Calculated properties

- polar Pca2₁ phase of ZrO2 with 6.25 cat.% La and 6.25 cat.% Ta, (001) film, -2% biaxial strain, one Zr28La2Ta2O64 SQS: r²SCAN+rVV10 effective coordination number of lanthanum 6.8, average length of bonds to La 2.356 Å, effective coordination number of zirconium 6.7, average length of bonds to Zr 2.133 Å, effective coordination number of tantalum 6.6, average length of bonds to Ta 2.036 Å
- anatase TiO2:La,H (1 La replacing Ti, 1 interstitial H, 16-formula-unit cell), most stable of the arrangements considered, mechanically free, symmetry Pm: r²SCAN+rVV10 (remark: not checked against measurements) La effective coordination number 5.9, maximum La displacement from the ideal position 0.06 Å, maximum O displacement from the ideal position 0.76 Å, mean H–X distance (X = bonded atom) 0.971 Å, smallest nearest-neighbor distance around H 0.971 Å, H effective coordination number 1
- polar Pca2₁ phase of ZrO2 with 12.5 cat.% La and 12.5 cat.% Nb, fully relaxed Zr24La4Nb4O64 supercell, one special quasi-random structure: r²SCAN+rVV10 (remark: the polar phase is strongly distorted) effective coordination number of lanthanum 7.2, average length of bonds to La 2.401 Å, effective coordination number of zirconium 6.3, average length of bonds to Zr 2.140 Å, effective coordination number of niobium 5.3, average length of bonds to Nb 1.972 Å
- lanthanum-doped HfO2 in the polar Pca2_1 phase, La on 12.5% of cation sites with compensating V_O on 3.12% of O sites, (111) film, 0% biaxial strain, one Hf28La4O62 SQS: r²SCAN+rVV10 effective coordination number of lanthanum 7.4, average length of bonds to La 2.442 Å, effective coordination number of hafnium 6.4, average length of bonds to Hf 2.124 Å, effective coordination number of oxygen 3.2, average length of bonds to O 2.137 Å
- lanthanum-doped ZrO2 in the polar Pca2_1 phase, La on 6.25% of cation sites with compensating V_O on 1.56% of O sites, (001) film, 0% biaxial strain, one Zr30La2O63 SQS: r²SCAN+rVV10 effective coordination number of lanthanum 6.6, average length of bonds to La 2.396 Å, effective coordination number of zirconium 6.6, average length of bonds to Zr 2.144 Å, effective coordination number of oxygen 3.3, average length of bonds to O 2.149 Å
- tetragonal (P42/nmc) HfO2 with La on 6.25% of the cation sites and compensating vacancies on 1.56% of the O sites, clamped to the polar phase's (111) plane at -3% biaxial strain, in its own lowest orientation, one quasi-random Hf30La2O63 cell: r²SCAN+rVV10 (remark: the tetragonal cell is distorted, and is tetragonal only on average) effective coordination number of lanthanum 8.0, average length of bonds to La 2.438 Å, effective coordination number of hafnium 6.7, average length of bonds to Hf 2.129 Å, effective coordination number of oxygen 3.4, average length of bonds to O 2.139 Å
- Hf0.5Zr0.5O2 in the tetragonal P42/nmc structure with La replacing 6.25% of the cations, charge-balanced by vacancies on 1.56% of the O sites, epitaxially strained to the (111) plane of the polar phase at +1% biaxial strain, in its own lowest-energy orientation, single Hf15Zr15La2O63 SQS: r²SCAN+rVV10 (remark: the tetragonal cell is distorted, and is tetragonal only on average) effective coordination number of lanthanum 7.5, average length of bonds to La 2.436 Å, effective coordination number of hafnium 6.3, average length of bonds to Hf 2.126 Å, effective coordination number of zirconium 6.6, average length of bonds to Zr 2.152 Å
- perovskite (SrTiO3)_8 containing 1 Sr-site La and 1 Ti-site Sc, one quasi-random cell, stress-free, space group R3: r²SCAN+rVV10 (remark: not checked against measurements) La effective coordination number 10.4, maximum La displacement from the ideal position 0.13 Å, mean Ti–X distance (X = bonded atom) 1.948 Å, smallest nearest-neighbor distance around Ti 1.886 Å, Ti effective coordination number 5.8, maximum Ti displacement from the ideal position 0.10 Å
- anatase TiO2 with 1 La for Ti and 1 F for O in 8 formula units, lowest arrangement found, stress-free, space group Cm: r²SCAN+rVV10 (remark: not checked against measurements; functionals give different space groups) La effective coordination number 5.7, maximum La displacement from the ideal position 0.10 Å, maximum O displacement from the ideal position 0.65 Å, maximum F displacement from the ideal position 0.85 Å
- polar Pca2₁ phase of Hf0.5Zr0.5O2 with 12.5 cat.% La and 12.5 cat.% Nb, fully relaxed Hf12Zr12La4Nb4O64 supercell, one special quasi-random structure: r²SCAN+rVV10 effective coordination number of lanthanum 6.8, average length of bonds to La 2.375 Å, effective coordination number of hafnium 6.6, average length of bonds to Hf 2.136 Å, effective coordination number of zirconium 6.6, average length of bonds to Zr 2.149 Å
- vacancy-compensated Pbcn-HfO2 containing 3.12 at.% La and 3.12 at.% Gd on a cation basis with 1.56% of its O sites empty, fully relaxed Hf30LaGdO63 supercell, one special quasi-random structure: r²SCAN+rVV10 effective coordination number of lanthanum 5.5, average length of bonds to La 2.378 Å, effective coordination number of hafnium 5.7, average length of bonds to Hf 2.078 Å, effective coordination number of gadolinium 5.9, average length of bonds to Gd 2.273 Å
- monoclinic (P21/c) ZrO2 where La and Ge occupy 12.5% and 6.25% of the cation sites and compensating vacancies occupy 3.12% of the O sites, fully relaxed Zr26La4Ge2O62 supercell, one special quasi-random structure: r²SCAN+rVV10 effective coordination number of lanthanum 6.4, average length of bonds to La 2.381 Å, effective coordination number of zirconium 6.5, average length of bonds to Zr 2.140 Å, effective coordination number of germanium 5.3, average length of bonds to Ge 1.892 Å